Calculated properties

formula & case & method & Al 2p3/2 CLS relative to the substrate component [eV] \\
\hline
hydroxylated α-Al2O3(1-102), with 4.1 terminal OH and 4.1 bridging OH per nm² & surface Al atom (bonded to 6 O; 3.1 Å below the surface's top heavy atom; one of 10 alike) & HSE06 ΔSCF on r2SCAN+rVV10 geometries & 0.04 \\